ordered AlAs0.75Sb0.25 (Pmm2), at 1.5 GPa | HSE | computed direct band gap: 1.478 eV
Au3ScY2O6 (C2/m) | MACE-MPA-0 (machine-learned potential) | minimum optical phonon frequency ω_min at the Γ point (imaginary modes negative): 44.89 1/cm
ordered PbSe0.8Te0.2 (Immm) | DFT-LDA (remark: doubtful: the gap is so narrow that the bands may be crossed or inverted) | computed direct band gap: 0.103 eV
ordered Mg0.25Cd0.25Zn0.5Se (P3m1) | GGA-PBEsol | formation enthalpy: -0.76 eV/atom
AuRaSF (P4/nmm) | HISS | volume per atom: 22.1 Å³/atom
Mg2Au2Y (I4/mmm) | GGA-PBEsol | formation enthalpy: -0.62 eV/atom
Pt5W (R32) | r²SCAN | cell parameter a: 4.815 Å | unit-cell parameter c: 13.66 Å | crystal density: 21.05 g/cm^3 | mean nearest-neighbour distance: 2.772 Å
PdLa2Si (Amm2) | GGA-PBEsol | density of states within about 0.2 eV of the Fermi energy: 0.799 states/eV per atom | ⟨v_F⟩: 2.285 10⁵ m/s | arithmetic mean of the Voigt and Reuss shear moduli: 19.51 GPa | E_VRH: 53.12 GPa | free-carrier plasma energy averaged over all directions: 2.043 eV | ⟨ρλ⟩ (orientational average): 30.99 10⁻¹⁶ Ω m²
YH2S2Cl (P21/m) | GGA-PBEsol | mean clamped-ion dielectric constant: 4.510 | directionally averaged long-wavelength refractive index: 2.124
Pt2PdSrO6 (Cmmm), +3% biaxial strain in the (100) plane | r²SCAN | distance from Pd to its farthest first-shell neighbor: 2.048 Å | strain perpendicular to the (100) plane: -2.270 %
GaRbGeBrCl5 (P1) | GGA-PBEsol | mean clamped-ion dielectric constant: 3.294 | directionally averaged long-wavelength refractive index: 1.815
InAsO3 (R3m) | GGA-PBEsol | conduction-band effective mass: 0.45 m_e
Cd5MgTe6 (C222) | AK13 | mean clamped-ion dielectric constant: 6.022 | directionally averaged long-wavelength refractive index: 2.454
ScTa2Ru3 (P4/mmm) | PET-OMAD-S (machine-learned potential) | arithmetic mean of the Voigt and Reuss shear moduli: 84.02 GPa | E_VRH: 221.6 GPa | elastic stiffness coefficient c11: 313.6 GPa | elastic stiffness coefficient c12: 161.5 GPa | elastic stiffness coefficient c13: 151.1 GPa | elastic stiffness coefficient c33: 284.5 GPa
InAgAu2 (I4/mmm) | HSE | density of states within about 0.2 eV of the Fermi energy: 0.255 states/eV per atom | ⟨v_F⟩: 14.67 10⁵ m/s
bismuth indate (Pna21), +1.5% biaxial strain in the (010) plane | GGA-PBEsol | minimum optical phonon frequency ω_min at the Γ point (imaginary modes negative): 61.27 1/cm
InHf4B2P (P-6m2) | GGA-PBEsol | elastic stiffness coefficient c33: 250.5 GPa | elastic stiffness coefficient c44: 90.36 GPa | Hill-averaged Poisson ratio: 0.271 | speed of sound (longitudinal, polycrystalline): 4.523 km/s | aggregate shear-wave velocity V_S: 2.533 km/s | θ_D from the mean sound velocity: 325.8 K
TaZnAl2 (I-4m2) | LAK | volume per atom: 15.9 Å³/atom
Ca2NF (Fd-3m) | r²SCAN (remark: doubtful) | m_h* (harmonic average over directions): 2.996 m_e
Sn3Cd5Se8 (R-3m), +1.5% biaxial strain in the (0001) plane | optPBE-vdW | density of states within about 0.4 eV of the Fermi energy: 0.161 states/eV per atom | strain-induced change in total energy: 2.645 meV/atom | avg. in-plane stress (+ = tension): 1.191 GPa
LiScTe2 (R3m) | r²SCAN | computed direct band gap: 1.507 eV
Rb2CsAt3 (P-3m1), -0.5% biaxial strain in the (0001) plane | HSE | computed band gap: 3.94 eV
Zr2CO (R3m) | revTPSS | formation enthalpy: -1.87 eV/atom
Cu2MgGeTeSe3 (Cm) | HSE | computed band gap: 1.12 eV